Simulation summary

[r²SCAN+SOC] platinum (I4/mmm), Rh_Pt defect, 1/32 substitution: N(E) within ~0.4 eV of EF = 1.036 states/eV per atom
[DFT-PBEsol] Mg5Pt3 (I4/mcm): computed band gap = 0.00 eV
[DFT-r2SCAN] Ti3MoCo2 (P4/mmm), (101) facet, 11.4 Å thick layer: work function φ = 4.12 eV
[r²SCAN+rVV10] MnV2ZrO6 (R3), Ni_V defect (site 1 of 2), 1/8 substitution: net magnetic moment of the simulation cell (spin only) = 5 μ_B, largest on-site spin moment = 4.253 μ_B
[DFT-PBEsol] VMo4Si3 (I4/mcm), (101) facet, 8.6 Å thick layer: surface energy σ = 2.69 J/m^2
[DFT-PBEsol] CoV (P63/mmc), (10-10) surface, 12.2 Å film: work function φ = 4.54 eV
[DFT-r2SCAN] Cu2CdSnSe3Te (Cm), Ni substituting for Cu, 12.5% Ni (remark: doubtful: the moment doesn't fit the electron count, so bands are partly filled on this k-mesh): net magnetic moment of the simulation cell (spin only) = 1.167 μ_B, largest on-site spin moment = 0.938 μ_B
[DFT-HSE06] In6PAs2Sb3 (P3m1), Ge_As defect (site 2 of 2), 1/6 substitution: computed ε(lowest unoccupied) − ε(highest occupied) = 0.000 eV